Simulation summary

1. BAs (space group F-43m), Ge on B's site at the B core of the 30° Shockley partial, Burgers vector 1/6⟨112⟩, line along ⟨110⟩, glide plane (111), core structure: glide set, with its core atoms paired along the line, one defect per 13.5 Å of line: HSE06 on r2SCAN geometries (remark: the same calculation in r2SCAN missed its lab check in Si; includes the potential of a charged line, which depends on the cell) defect–dislocation binding energy for q = +1, positive for attraction 1.01 eV
2. GaAs (space group F-43m), Si on As's site at the Ga core of the Frank partial of vacancy type, Burgers vector 1/3⟨111⟩, line along ⟨110⟩, fault plane (111), lowest core structure found, one defect per 16.0 Å of line: HSE06 on r2SCAN geometries (remark: the same calculation in r2SCAN missed its lab check in Si; includes the potential of a charged line, which depends on the cell) defect–dislocation interaction energy, attraction counted as positive, Fermi energy 0.1 eV above the valence band edge 0.47 eV, defect–dislocation interaction energy, attraction counted as positive, Fermi energy 1.22 eV above the valence band edge 0.27 eV
3. SiC (space group F-43m), Mg on Si's site at the Si core of the 90° Shockley partial, Burgers vector 1/6⟨112⟩, line along ⟨110⟩, glide plane (111), core structure: glide set, with the double-period reconstruction, one defect per 12.3 Å of line: HSE06 on r2SCAN geometries (remark: the same calculation in r2SCAN missed its lab check in Si) dislocation binding energy with the Fermi level at the middle of the band gap, positive if attractive, defect charge -1 in the bulk and 0 at the dislocation core 2.81 eV, defect–dislocation binding energy for q = +1, positive for attraction 3.59 eV, defect–dislocation binding energy for q = 0, positive for attraction 3.13 eV, defect–dislocation binding energy for q = -2, positive for attraction 1.30 eV
4. gallium phosphide (space group F-43m, no. 216), S substituting for P at the P core of a 30° Shockley partial, Burgers vector 1/6⟨112⟩, line along ⟨110⟩, glide plane (111), core structure: glide set, with its core atoms paired along the line, one defect per 15.4 Å of line: dielectric-dependent r2SCAN hybrid on r2SCAN geometries (remark: the same calculation in r2SCAN missed its lab check in Si; includes the potential of a charged line, which depends on the cell) dislocation binding energy with the Fermi level at the middle of the band gap, positive if attractive, defect charge +1 in the bulk and -1 at the dislocation core 1.14 eV
5. silicon (space group Fd-3m, no. 227), S interstitial at the perfect screw (0°) dislocation, Burgers vector 1/2⟨110⟩, line along ⟨110⟩, core structure: glide set, reconstructed with a double period, one defect per 15.4 Å of line: dielectric-dependent r2SCAN hybrid on r2SCAN geometries (remark: the same calculation in r2SCAN missed its lab check) defect–dislocation binding energy for q = 0, positive for attraction 3.01 eV
6. germanium (space group Fd-3m, no. 227), N substituting for Ge at an undissociated screw dislocation, Burgers vector 1/2⟨110⟩, line along ⟨110⟩, core structure: glide set, reconstructed with a double period, one defect per 16.1 Å of line: DFT-r2SCAN (remark: this method missed its lab check in Si; the clean dislocation would itself be charged) defect–dislocation binding energy for q = -1, positive for attraction 1.61 eV